First-principles data

HfTaNb4N6 (Pm), point defect P_N (next to 1 Hf, 3 Nb and 2 Ta), 1/12 substitution by GGA-PBEsol => DOS near EF (about ±0.4 eV) 0.304 states/eV per atom
HfZrTi2Si8 (Cm), neutral Ti-on-Si antisite (site 2 of 6), 24-atom cell by GGA-PBEsol => DOS near EF (about ±0.4 eV) 0.319 states/eV per atom
TiIrO4 (P-421m) by vdW-DF-cx => DOS near EF (about ±0.4 eV) 0.368 states/eV per atom
CoPt2Ni (Pmmm) by GGA-PBEsol => DOS near EF (about ±0.4 eV) 1.278 states/eV per atom, DOS spin polarization near EF -40.33 %, G_VRH 118.8 GPa, Hill Young's modulus EH 308.4 GPa, highest spin magnetic moment among all atomic sites 1.885 μB, Hill-averaged Poisson ratio 0.298
WMoC (P21/c) by r2SCAN+rVV10 => DOS near EF (about ±0.4 eV) 0.507 states/eV per atom
ordered NiGe0.25Si0.75 (R3), point defect Sb_Ge, 1/4 substitution by GGA-PBE => DOS near EF (about ±0.4 eV) 0.412 states/eV per atom
TaWN2 (Imm2), point defect V_Ta^{0}, 32-atom supercell by GGA-PBE => DOS near EF (about ±0.4 eV) 0.261 states/eV per atom
rocksalt NbC, point defect N_C, 12.5% N doping by DFT-LDA => DOS near EF (about ±0.4 eV) 0.333 states/eV per atom
NbMoAl10 (R-3), point defect Si_Al (next to 9 Al and 3 Mo), 1/40 substitution by r²SCAN => DOS near EF (about ±0.4 eV) 0.208 states/eV per atom
In3GaSbBi3 (Pmm2), point defect Sn_In (site 2 of 3), 16.7% Sn doping by r2SCAN+D3(BJ) => DOS near EF (about ±0.4 eV) 0.291 states/eV per atom
Al2Ir (P4/mmm), point defect Ag_Ir, 1/8 substitution by r²SCAN => DOS near EF (about ±0.4 eV) 0.324 states/eV per atom
TaMo3S6Se2 (Pm) by DFT-LDA (remark: doubtful) => DOS near EF (about ±0.4 eV) 0.256 states/eV per atom